First-principles data

Compound  Case  Theory  Mean nearest-neighbor separation [Å]  Vertical height h between the lowest and highest atoms [Å]  Unit-cell edge length a [Å]  Unit cell dimension b [Å]  Mean As-site bond distance (CN = 6) [Å]
As2Sb2STe5  ultrathin sheet  PBE  2.817  7.361  4.139  7.152  2.920